Computed values

Formula & Case & Method & Remark & ¹⁷O quadrupolar coupling constant C_Q [MHz] \\
\hline
a-InGaZnO$_4$ & O atom (bonded to 2 In, 1 Ga and 1 Zn at 1.94 to 2.32 Å), no defects, quench #1 & r²SCAN with semicore states & such values missed their lab check; a learned potential made the glass & -3.25 \\